Calculated properties

[HSE06 on r²SCAN geometries] amorphous GaZnO_x (Ga/Zn = 5/1), Ga atom (neighbours O at 1.79, 1.79 and 1.83 Å; nearest metal Ga at 2.73 Å; 1.98 Å from the defect) at an O vacancy with one H 2.2 Å away (charge 0; as H on metal; the missing O was bonded to 2 Ga and 1 Zn; the metals nearest to the vacant site are Ga at 1.8 Å, Ga at 2.0 Å, Zn at 2.4 Å, Ga at 3.1 Å and Ga at 3.1 Å) (remark: a learned potential made the glass; this form is never the stable one in HSE06): net s spin on the atom (in its PAW sphere) = 0.030 electrons, net p spin on the atom (in its PAW sphere) = 0.081 electrons, net d spin on the atom (in its PAW sphere) = 0.021 electrons
[ωB97M-V//ωB97X-D3(BJ)] gas-phase ligand exchange Ir(acac)3 + BH3 → IrH(acac)2 + BH2OC(CH3)(CHC(CH3)(O)), acac: acetylacetonate (remark: not checked against measurements): transition-state enthalpy at 298 K (relative to the separated reactants, singlet path, step 1 of 2) = 17.7 kJ/mol
[r²SCAN] BAs in F-43m, under a constant hydrostatic tension of 2 GPa, in tension along [111], other stresses relaxed, stress and strain counted from the hydrostatic state: transverse strain (perpendicular to the load and to [1-10], at 14.1% tensile strain) = -0.5 %, transverse strain (perpendicular to the load and to [1-10], at 15% tensile strain) = -0.5 %, transverse strain (perpendicular to the load and to [1-10], at 16.2% tensile strain) = -0.6 %, transverse strain (perpendicular to the load and to [1-10], at 17.5% tensile strain) = -0.6 %
[HSE06] GaN, W_i center, charge +2, spin 1, about Cs symmetry, nucleus: Ga with 4 N at 1.90 to 2.00 Å, 2.84 Å from the atom with the most spin, mean of 2 alike (remark: the isotropic part lacks core polarization): principal ⁶⁹Ga hyperfine value (smallest in size) = 27.7 MHz, principal ⁶⁹Ga hyperfine value (middle in size) = 28.1 MHz, principal ⁶⁹Ga hyperfine value (largest in size) = 33.7 MHz
[HSE06 on r²SCAN geometries] amorphous Ga-Zn oxide (Ga:Zn = 1:1), Ga atom (with a share of the trapped electrons; neighbours O at 1.86 and 1.94 Å; H at 1.59 Å; nearest metal Zn at 2.39 Å; 1.39 Å from the defect) at an O vacancy with one H 2.4 Å away (charge -1; as H on metal; the missing O was bonded to 1 Ga and 2 Zn; the metals nearest to the vacant site are Ga at 1.4 Å, Zn at 1.6 Å, Zn at 1.7 Å, Ga at 3.3 Å and Ga at 3.4 Å) (remark: such values missed their lab check; a learned potential made the glass; metals trap two of the electrons): quadrupole coupling C_Q of ⁷¹Ga = 21.0 MHz, field-gradient asymmetry η = 0.66
[r²SCAN+rVV10 on rev-vdW-DF2 geometries] (111) face of bare palladium, ordered monolayer of the amine C12H27N (R-NH2 → RNH2*, R = dodecyl), surface density 4.36 molecules per nm², 2 in each cell (remark: not checked against measurements; r2SCAN+rVV10's magnetism here may be an artefact): reaction energy per molecule (from the uncoated surface and the gas, negative if favourable) = -1.97 eV, work function of the uncoated surface = 5.34 eV
[HISS] a Ge dangling bond (backed by two Si and one Ge) with added F near the interface of SiO2 on relaxed Si0.5Ge0.5(001), 0.9 Å into the Si0.5Ge0.5 from interface 1 (remark: one site in one model; the site was built around H, so may be tight; a lower structure may be missing; not checked against measurements): passivation reaction energy (negative if exothermic) exchanging atoms with F2 molecules (Fermi level at mid-gap of Si0.5Ge0.5) = -4.29 eV, passivation reaction energy (negative if exothermic) from HF, releasing 1/2 H2 (Fermi level at mid-gap of Si0.5Ge0.5) = -1.25 eV
[HSE06] α-quartz SiO2 in P3221, (Zr_Si + Li_i) complex, charge 0, spin 1/2, about C2 symmetry, nucleus: Zr with 4 O at 1.95 to 2.08 Å, part of the defect and with the most spin (remark: hardly checked against measurements for such a metal; the orbital term is left out, and may be large; the isotropic part lacks core polarization): axial ⁹¹Zr hyperfine coupling b (A∥ = a + 2b) = 14.8 MHz